Calculated properties

Within HSE06@PBE, CsKO (110) in F-43m, No. 216 (11.7-Å-thick slab) is found to have an electron affinity of 1.0 eV.
Within PBEsol, the (010) surface of BeCd2SSe2 in Imm2 (12.3 Å film) is found to have an electron affinity of 4.1 eV.